Computed values

| Crystal | Theory | Remark | Result |
|---|---|---|---|
| MoO(C₂H₄)Cl₃ on the (110) surface of molybdenum | rev-vdW-DF2 | some starts fell apart, so it may be short-lived | shortest bond from adsorbate Mo to surface Mo 2.60 Å; shortest bond from adsorbate Cl to surface Mo 2.58 Å; shortest bond from adsorbate O to surface Mo 2.09 Å; longest Mo-C bond length within the adsorbate 2.35 Å; C-C bond length within the adsorbate 1.39 Å; longest Mo-Cl bond length within the adsorbate 2.67 Å |
| MoO(NH₂)Cl₃ adsorbed on the Mo/N-terminated (001) surface of β-Mo₂N | rev-vdW-DF2 | - | shortest bond from adsorbate Mo to surface Mo 2.84 Å; shortest bond from adsorbate Cl to surface Mo 2.43 Å; shortest bond from adsorbate N to surface Mo 2.10 Å; shortest bond from adsorbate O to surface Mo 2.00 Å; longest Mo-Cl bond length within the adsorbate 2.57 Å; Mo-N bond length within the adsorbate 2.12 Å |